compound & symmetry & case & functional & electronic density of states near the Fermi level (within about 0.2 eV) [states/eV per atom] \\
\hline
BaZn$_{2}$AlSn intermetallic & I4mm & (100) surface, film 6.9 angstroms in thickness & PBEsol & 0.471 \\